DFT results

At the r2SCAN on HSE06 geometries level, B on Si's site next to Mg on Si's site in 4H-SiC (P63mc) (4H polytype, charge 0, spin 3/2, on the quasi-cubic site of Si and the quasi-cubic site of Si, about C1 symmetry) (remark: the ground state is unsure) shows a sum of B atomic spin populations of 0.00 electrons, a sum of C atomic spin populations of 2.77 electrons, a sum of Mg atomic spin populations of 0.15 electrons and a sum of Si atomic spin populations of 0.09 electrons.